## monoclinic P21/c ZrO$_2$ with 3.12% cation-site Mg doping and 1.56% of O sites vacant for charge compensation, Zr$_{31}$MgO$_{63}$ SQS supercell, one configuration, matched to the polar phase's (001) plane at 0% biaxial strain, own lowest-energy orientation
r2SCAN+rVV10 results
effective coordination number of Mg: 5.7
mean bond length of Mg: 2.111 Å
effective coordination number of Zr: 6.6
mean bond length of Zr: 2.137 Å
effective coordination number of O: 3.4
mean bond length of O: 2.137 Å

## vacancy-compensated Mg-doped Pca2₁ Hf$_{0.5}$Zr$_{0.5}$O$_2$, Mg on 3.12% of cation sites and vacancies on 1.56% of O sites, Zr$_{16}$Hf$_{15}$MgO$_{63}$ SQS supercell, one configuration, matched to the polar phase's (111) plane at +2% biaxial strain, own lowest-energy orientation
r2SCAN+rVV10 results
effective coordination number of Mg: 5.3
mean bond length of Mg: 2.119 Å
effective coordination number of Hf: 6.6
mean bond length of Hf: 2.138 Å
effective coordination number of Zr: 6.5
mean bond length of Zr: 2.151 Å